Computed values

MoTe2, sheet by DFT-PBE → ionization potential (IP) 4.83 eV
antiperovskite AlLa3C by PW91 → computed bandgap energy 0.00 eV
InGa4AlN6 (P3m1) by PET-OMAD-S (machine-learned potential) → average volume per atom 11.9 Å^3/atom
wurtzite AlN (P63mc), +2.4% shear strain between [0001] and [11-20] by DFT-PBEsol → CBM effective mass 0.35 mₑ
MoIr3 (Pm-3m) by DFT-PBEsol → softest optical mode frequency at q = 0 (negative if unstable) 117.9 cm-1
orthorhombic ordered Sc0.625In0.375N (Pmm2), +0.8% strain applied along the [010] axis by DFT-PBE → CBM effective mass 0.34 mₑ
ordered MoSe0.5S1.5, ultrathin sheet, -0.8% in-plane biaxial strain by DFT (LDA) (remark: doubtful) → electron affinity 3.97 eV
trigonal ZnPbSSe (P3m1), -1.5% strain applied along the [1-100] axis by PBE+D3(BJ) (remark: doubtful: the gap is so narrow that the bands may be inverted) → CBM effective mass 0.11 mₑ
tetragonal Zn2Mg6CN (P4/mmm) by DFT-PBE → average volume per atom 16.5 Å^3/atom
trigonal ordered Mg0.2Zn0.8O (P3m1), (0001) in-plane biaxial strain of +1% by MACE-MPA-0 (machine-learned potential) → average volume per atom 12.5 Å^3/atom
Ga8Se5S3 (P3m1) by PBE+D3(BJ) → average volume per atom 23.3 Å^3/atom
cubic Zr3SiO8 (P-43m), +1.2% strain applied along the [110] axis by DFT-r2SCAN → density ρ 5.578 g cm⁻³, mean NN distance 1.903 Å, minimum first-shell coordination distance d_min of Zr 2.064 Å, first-shell Zr bond distance (max.) 2.081 Å, ⟨ε⊥⟩ -0.396 %